Computed values

amorphous Hf50Nb50 oxide was studied in r2SCAN with HSE06's shift (remark: a learned potential made the glass), where its calculated Tauc gap equals 4.20 eV and its n(633 nm) equals 2.123.
amorphous In–Si–Te–Se (13 at.% In, 22 at.% Si, 42 at.% Te and 23 at.% Se) was studied in r2SCAN with HSE06's shift (remark: a learned potential made the glass; this method failed a lab check: Tauc gap, between like materials), where its calculated Tauc gap equals 1.35 eV.
amorphous Ge–As–Te–Se (32 at.% Ge, 11 at.% As, 24 at.% Te and 33 at.% Se) was studied in r2SCAN with HSE06's shift (remark: a learned potential made the glass; this method failed a lab check: Tauc gap, between like materials), where its calculated Tauc gap equals 0.778 eV.
Within r2SCAN with HSE06's shift, amorphous Sn53In20W18Al9 oxide (remark: a learned potential made the glass) is found to have a calculated Tauc gap of 3.40 eV and a n(633 nm) of 2.064.
Within r2SCAN with HSE06's shift, amorphous Si50Ca32Mg18 oxynitride with 47% N (remark: a learned potential made the glass) is found to have a calculated Tauc gap of 4.83 eV and a n(633 nm) of 1.846.
amorphous Hf67Ti27Zn6 oxide was studied in r2SCAN with HSE06's shift (remark: a learned potential made the glass), where its calculated Tauc gap equals 4.31 eV and its n(633 nm) equals 2.155.
Within r2SCAN with HSE06's shift, amorphous In$_{0.54}$Zn$_{0.29}$W$_{0.11}$Sn$_{0.06}$O$_x$ (remark: a learned potential made the glass) is found to have a calculated Tauc gap of 2.71 eV and a n(633 nm) of 2.097.
amorphous Ge–Si–Se (17 at.% Ge, 24 at.% Si and 59 at.% Se) was studied in r2SCAN with HSE06's shift (remark: a learned potential made the glass; this method failed a lab check: Tauc gap, between like materials), where its calculated Tauc gap equals 1.71 eV.